compound	symmetry	system	method	formation energy [eV per atom]	experiment
GaAg15Li2Br18	P31m, #157	NSP calculation	r²SCAN+D4	-0.5	-
CaSi4O9	C2, #5	-	r²SCAN	-3.1	-
BeNi2Ta	P63/mmc, #194	-	GGA-PBEsol	-0.3	-
ReTaZnON3	P-4m2, #115	-	r²SCAN	-1.0	-
Cs3SiF7	P4/mbm, #127	-	r²SCAN+rVV10	-3.4	-
zinc-blende gallium arsenide	-	-	r²SCAN	-0.5	formation enthalpy = -71 kJ/mol, or -0.368 eV/atom (298 K)
Fe3MnSi4	R3, #146	-	r²SCAN	-0.3	-
TaZr2NaC2O2	R-3m, #166	-	r²SCAN	-1.9	-
Ga3Pt4Ge4	P63/mmc, #194	-	r²SCAN	-0.5	-
Si3N4	C2/m	-	r²SCAN	-1.2	Si3N4 (β, P63): formation enthalpy = -827.8 kJ/mol
Al3MnNbSc	P63mc, #186	-	r²SCAN	-0.4	-
MoVTiN3	R3, #146	-	r²SCAN	-1.3	-